{"formula": "monoclinic Mn4Co3IrSi4", "sg": "Pm, No. 6", "xc": "DFT-LDA", "density [g/cm³]": 8.479, "mean distance to the nearest neighbour [Å]": 2.280, "lattice constant a [Å]": 5.568, "lattice constant b [Å]": 3.615, "lattice constant c [Å]": 6.822, "β of the conventional cell [°]": 90.65}
{"formula": "4H-germanium(0001)", "sg": "P6_3/mmc, No. 194", "case": "H-passivated thin film, t = 19.7 Å", "xc": "PBE0", "calculated smallest direct gap [eV]": 1.408}
{"formula": "rhombohedral CdSnSb2(11-20)", "sg": "R3m, No. 160", "case": "4.6 Å thick film", "xc": "DFT (PBEsol)", "ionization energy [eV]": 4.94}
{"formula": "trigonal In3AsSb2", "sg": "P-3m1, No. 164", "xc": "DFT (PBEsol)", "volume [Å³ per atom]": 25.9}